Computed values

Within PET-OMAD-S (machine-learned potential), ordered Ca₀.₂₅Ba₀.₇₅ (space group #225) (remark: without LO-TO splitting) is found to have a highest Γ-point phonon frequency of 111 cm^-1. Be3ZnS2Se2 (space group R3m) was studied in GGA-PBEsol (remark: without LO-TO splitting), where its highest Γ-point phonon frequency equals 611 cm^-1. Ge3Si5 (space group R3m) (+0.8% uniaxial strain along [0001]) was studied in PET-OMAD-S (machine-learned potential) (remark: without LO-TO splitting), where its highest Γ-point phonon frequency equals 481 cm^-1. Al₂GeS (space group #122) (biaxially strained by -1% in the (110) plane) was studied in HSE06 (remark: without LO-TO splitting), where its highest Γ-point phonon frequency equals 406 cm^-1. ordered In₀.₇₅Ga₀.₂₅P₀.₇₅As₀.₂₅ (space group #38) (ε_biax = +3% in the (001) plane, all other strains zero) was studied in GGA-PBEsol (remark: without LO-TO splitting), where its highest Γ-point phonon frequency equals 306 cm^-1. RbLiBr2 (space group Immm) (+1.5% uniaxial strain along [100]) was studied in r²SCAN (remark: without LO-TO splitting), where its highest Γ-point phonon frequency equals 367 cm^-1. Within HSE06, SrCa2F6 (space group P-31m) (+0.8% biaxial strain in the (0001) plane) (remark: without LO-TO splitting) is found to have a highest Γ-point phonon frequency of 382 cm^-1. Within LDA, ordered Hg₀.₂₅Cd₀.₂₅Zn₀.₅Se (space group #25) (remark: without LO-TO splitting) is found to have a highest Γ-point phonon frequency of 224 cm^-1.